Calculated properties

formula & case & functional & remark & molecular adsorption energy (negative if bound) [eV] \\
\hline
bare Ru(0001) surface & tricarbonyl(trimethylenemethane)ruthenium adsorbed on a full inhibitor layer of acetone (bound by acetone → C3H5O* + ½ H2; 4.4 per nm²), less one molecule per cell,, supercell area of 1.57 nm² & optB88-vdW//r2SCAN+rVV10 & not checked against measurements; it binds more strongly between the inhibitors & -0.95 \\
bare W(110) surface & (cyclopentadienyl)tris(dimethylamido)hafnium adsorbed on a full inhibitor layer of aniline (bound by aniline → C6H6N* + ½ H2; 2.7 per nm²), less one molecule per cell,, supercell area of 1.48 nm² & r2SCAN+rVV10 & not checked against measurements; its electronic state is in doubt & -1.18 \\